Task: estimate the DFT (PBEsol) result for Sr7Bi16TiO48 [P-31m].
Answer: average volume per atom 15.4 Å3/atom

Q: What does r²SCAN+rVV10 give for tetragonal Nb-Ir compound Nb2Ir [P42/mnm, tetragonal]?
A: The average volume per atom is 16.6 Å3/atom.

Q: What does r2SCAN meta-GGA give for rhombohedral bismuth uranium oxide (Bi6UO12) [R-3, rhombohedral]?
A: The average volume per atom is 16.4 Å3/atom.

Q: What does r2SCAN meta-GGA give for Chevrel-phase Mo6AgS8?
A: The average volume per atom is 18.3 Å3/atom.